Calculated properties

Within HSE, a sheet of CdP2SnS6 is found to have a calculated band gap of 2.6 eV.
Sr2ZrSnO6 in Amm2, No. 38 was studied in PBE0@PBE, where its calculated band gap equals 4.7 eV.